DFT results

At the r2SCAN meta-GGA level, InNb2F11 [Ibam] shows a NN Nb–F separation of 1.88 Å and a NN In–F separation of 2.71 Å.